{"formula": "one Ar atom on unsupported pristine monolayer MoS2 in the 1H phase", "case": "permeation TS", "xc": "r2SCAN+rVV10", "net spin magnetisation [Bohr magnetons]": 0.00}
{"formula": "bare amorphous InGaZnO4 substrate", "case": "Xe atom (bonded to Zn of the surface) of reacted XeF2 (split into Xe (on Zn) and 2 × F (on Ga)), adsorbate coverage of 0.86 per nm²", "xc": "r2SCAN ΔSCF on r2SCAN+rVV10 geometries", "remark": "not checked against measurements; one small patch, and a learned potential made the glass; other products may be lower", "xenon 3d5/2 core-electron binding energy shift (ΔCEBE) from Xe bonded to 2 F in gaseous XeF2 [eV]": -2.95, "Xe 3d5/2 CLS in the initial-state approximation, relative to Xe bonded to 2 F in an isolated XeF2 molecule [eV]": -1.69, "final-state contribution to the Xe 3d5/2 core-level shift relative to Xe bonded to 2 F in gas-phase XeF2 [eV]": -1.26}
{"formula": "amorphous HfO2 surface with 6.7 F atoms per nm²", "case": "reaction F* + BuSH → SBu* + HF (BuSH = butanethiol), 1.19 nm² supercell", "xc": "optB88-vdW//r2SCAN+rVV10", "remark": "r2SCAN+rVV10 missed its lab check on barriers; one patch of a glass that a learned potential made; the slab has a lower form", "apparent activation energy relative to the separated reactants [eV]": 0.15}
{"formula": "Ce-doped antipolar orthorhombic Pbca Hf0.5Zr0.5O2 with 6.25% of the cation sites occupied by Ce", "case": "in-plane cell vectors of the polar phase's (111) plane scaled by 0% biaxial strain, own orientation of lowest energy, one special quasi-random Hf15Zr15Ce2O64 cell", "xc": "LDA", "remark": "not checked against measurements", "energy above the polar Pca2_1 film [meV per formula unit]": -11.2}
{"formula": "a-SiO2 with 4.1 OH/nm²", "case": "reaction O-SiH(NMe2)2* + H2O → O-SiH(NMe2)(OH)* + HNMe2 (co-reactant's ligand exchange; following O-H* + SiH(NMe2)3 → O-SiH(NMe2)2* + HNMe2; the grafted Si is bonded to one O of the surface), 1.45 nm² surface cell", "xc": "ωB97M-V//r2SCAN+rVV10 with a CCSD(T) cluster correction", "remark": "not checked against measurements; one patch of a glass that a learned potential made", "ΔE_ads before reaction (negative if bound) [eV]": -0.47, "reaction energy after desorption of the gaseous product, relative to the separated reactants [eV]": -0.25}
{"formula": "CCN* dissociation into CN* and C* on the Al/Ni-terminated NiAl(110) surface", "xc": "RPBE//rev-vdW-DF2", "transition-state energy relative to the adsorbed reactant [eV]": 1.48}
{"formula": "clean (0001) surface of ruthenium", "case": "surface Ru atom (bonded to 9 Ru, and to 2 C of the adsorbate; level with the adsorbate-free surface's top heavy atom; one of 2 alike) beside the adsorbed product of the step RuCp2 → C10H9Ru* + H* (RuCp2 dissociates at a C-H bond of a ring), adsorbate coverage of 0.99 per nm²", "xc": "r2SCAN ΔSCF on r2SCAN+rVV10 geometries", "remark": "its lab check passed, but had no case like this; the product may have lower forms", "Ru 3d5/2 BE (vs. EF, one-point calibration to experiment) [eV]": 279.73, "Ru 3d5/2 binding energy shift relative to the substrate peak [eV]": -0.26, "initial-state contribution to the Ru 3d5/2 core-level shift relative to the substrate peak [eV]": -0.21, "relaxation contribution to the Ru 3d5/2 chemical shift with respect to the substrate peak [eV]": -0.05}
{"formula": "alpha-aluminium oxide", "sg": "R-3c, rhombohedral", "case": "substitutional cobalt impurity at the aluminum site, charge state -1, 3 unpaired electrons, free-carrier scattering neglected, defect concentration 1 × 10²⁰ cm⁻³, directionally averaged", "xc": "HSE06 (partly with r2SCAN force constants) + T-matrix and Boltzmann transport", "remark": "the same calculation in r2SCAN missed its lab check on dopants that give free carriers; the defect's scattering is probably a little low; leaves out scattering by the defect's spin or reorientation", "κL (300 K, defect IFC perturbation only) [W/m-K]": 35.0}
{"formula": "the gas-phase dissociative ionization e⁻ + GeH3(NHtBu) → GeH3⁺ + NHtBu + 2 e⁻", "xc": "B2GP-PLYP-D3(BJ)//ωB97X-D3(BJ)", "remark": "not checked against measurements", "thermodynamic threshold (T = 0 K) [eV]": 11.25}
{"formula": "wurtzite AlN with Sc on 29.2% of the cation sites", "case": "stress-free, one quasi-random Al34Sc14N48 cell, uniform polarization reversal through the layered hexagonal structure", "xc": "PBEsol", "remark": "the same calculation in r2SCAN+rVV10 missed its lab check; real films switch at far lower fields", "intrinsic Ec from the steepest slope of the path (forward) [MV/cm]": 11.5, "theoretical intrinsic coercivity from the steepest slope of the polarization-reversal path, backward [MV/cm]": 11.4}
{"formula": "gaseous YCl2(NHMe2)", "case": "name: dichloro(dimethylamine)yttrium", "xc": "ωB97M-V//ωB97X-D3(BJ)", "remark": "not checked against measurements", "adiabatic ionisation potential (AIP) [eV]": 5.35}
{"formula": "dissociation of adsorbed MoO3 into adsorbed MoO2 and O on Mo(321)", "xc": "r2SCAN+rVV10//rev-vdW-DF2", "remark": "the same calculation in rev-vdW-DF2 missed its lab check", "transition-state energy relative to the adsorbed reactant [eV]": 0.09, "apparent activation barrier, referenced to the gas-phase reactant [eV]": -7.89}